crystal & symmetry & system & functional & remark & result & measured \\
\hline
tetragonal LuScSb & I4/mmm & - & PET-OMat-S (machine-learned potential) & without LO-TO splitting & maximum zone-center phonon frequency (no LO-TO splitting) 235 cm^-1 & - \\
orthorhombic CoAu3In3Sn & Pmm2 & FM ordering & r²SCAN & doubtful: it includes the strain energy of another functional's geometry & heat of formation -0.08 eV per atom & - \\
tetragonal Zr2Ni2GeSb & I-42d & - & WC & - & density of electronic states g(E) within roughly 0.4 eV on either side of the Fermi level 0.405 states/eV per atom & - \\
orthorhombic Ti2BN & Cmcm & uniaxially strained by -1.5% along [010] & PET-OMat-S (machine-learned potential) & - & average volume per atom 10.1 Å^3/atom & - \\
monoclinic HfZr2N3 & P2_1/m & - & PBEsol & - & elastic Debye temperature θD 602.0 K & - \\
orthorhombic manganese selenate & Cmcm & (001) biaxial strain, ε = -2.25% & PBEsol & - & largest atomic spin magnetic moment 4.433 μB; elastic strain energy 5.660 meV/atom; ⟨σ∥⟩ (tension positive) -2.861 GPa & unstrained MnSeO4 (α, NiSO4 type, Cmcm): ordered moment 4.76 μB (for Mn, 5 K, neutron diffraction) \\
trigonal Ca3Ga3Si2SbO14 & P321 & (0001)-plane biaxial strain: +3%, cell clamped out of plane & DD-RSH-CAM & - & calculated band-gap energy 6.95 eV & - \\
tetragonal CaRu2BSi2 & P4/mmm & - & MVS & - & density of electronic states g(E) within roughly 0.2 eV on either side of the Fermi level 0.301 states/eV per atom & - \\
orthorhombic HfZrCdC & Amm2 & [100], [010] shear strain component = +1.12% & v2-sregTM & - & density of electronic states g(E) within roughly 0.2 eV on either side of the Fermi level 0.376 states/eV per atom & - \\
tetragonal RuIrNi4Al2C & P4/mmm & uniaxially strained by +3.6% along [110] & r²SCAN & - & density of electronic states g(E) within roughly 0.4 eV on either side of the Fermi level 0.575 states/eV per atom; elastic strain energy 7.690 meV/atom; applied uniaxial stress (σ > 0 for tension) 5.496 GPa & - \\
orthorhombic K3NbO2SeS & Cmm2 & - & PBEsol & - & conduction-band effective mass 1.39 m_0 & - \\
tetragonal Cs2CdZnF6 & P4/mmm & ordered, space group P4/mmm, 67% unlike pairs & MACE-MPA-0 (machine-learned potential) & - & energy difference ΔE with respect to the Fm-3m ordered configuration 5.843 meV/atom & - \\